DFT results

TlCu2TcCl8 in P-1 by r2SCAN+rVV10 -> density of states effective mass for electrons 4.9 mₑ, effective density of states for electrons at T = 300 K 2.7e+20 per cm³, CB1–CB2 separation within the CBM spin channel 0.72 eV, effective hole mass 6.6 mₑ, DOS effective mass m*_DOS (holes) 6.8 mₑ, effective valence band density of states (300 K) 4.4e+20 per cm³
SrRhRuO₆ (strontium rhodium ruthenium oxide) in P312, trigonal by r2SCAN meta-GGA -> density of states effective mass for electrons 2.7 mₑ, effective density of states for electrons at T = 300 K 1.1e+20 per cm³, CB1–CB2 separation within the CBM spin channel 0.00 eV, effective hole mass 1.3 mₑ, DOS effective mass m*_DOS (holes) 2.4 mₑ, effective valence band density of states (300 K) 9.5e+19 per cm³
RbSnPS₄ in P2₁/m, monoclinic by r2SCAN+rVV10 -> density of states effective mass for electrons 1.1 mₑ, effective density of states for electrons at T = 300 K 2.8e+19 per cm³, CB1–CB2 separation 0.00 eV, effective hole mass 1.1 mₑ, DOS effective mass m*_DOS (holes) 2.4 mₑ, effective valence band density of states (300 K) 9.5e+19 per cm³
C₁₆H₁₆CuN₂O₁₀ in P1̄, triclinic by r2SCAN+rVV10 -> density of states effective mass for electrons 9.9 mₑ, effective density of states for electrons at T = 300 K 7.9e+20 per cm³, CB1–CB2 separation within the CBM spin channel 0.01 eV, E_CBM(opposite spin) − E_CBM 0.00 eV, effective hole mass 24 mₑ, DOS effective mass m*_DOS (holes) 8.1 mₑ
SrMg₃₀FeO₃₂ (strontium magnesium iron oxide) in P4/mmm, tetragonal by r2SCAN+U -> density of states effective mass for electrons 0.31 mₑ, effective density of states for electrons at T = 300 K 4.4e+18 per cm³, CB1–CB2 separation within the CBM spin channel 0.26 eV, E_CBM(opposite spin) − E_CBM 0.02 eV, DOS effective mass m*_DOS (holes) 13 mₑ, effective valence band density of states (300 K) 1.2e+21 per cm³
Cs₃MgSn₂Cl₉ (cesium magnesium tin chloride) in P3̄m1, trigonal by r2SCAN+rVV10 -> density of states effective mass for electrons 0.52 mₑ, effective density of states for electrons at T = 300 K 9.3e+18 per cm³, CB1–CB2 separation 0.35 eV, effective hole mass 1.1 mₑ, DOS effective mass m*_DOS (holes) 2.9 mₑ, effective valence band density of states (300 K) 1.3e+20 per cm³
VF4 in C2/m by r2SCAN+U+rVV10 -> density of states effective mass for electrons 20 mₑ, effective density of states for electrons at T = 300 K 2.2e+21 per cm³, CB1–CB2 separation within the CBM spin channel 0.00 eV, E_CBM(opposite spin) − E_CBM 0.72 eV, effective hole mass 8.3 mₑ, DOS effective mass m*_DOS (holes) 19 mₑ
KSnSe3 in P-1 by r2SCAN+rVV10 -> density of states effective mass for electrons 0.62 mₑ, effective density of states for electrons at T = 300 K 1.2e+19 per cm³, CB1–CB2 separation 0.99 eV, effective hole mass 1.3 mₑ, DOS effective mass m*_DOS (holes) 1.6 mₑ, effective valence band density of states (300 K) 5.1e+19 per cm³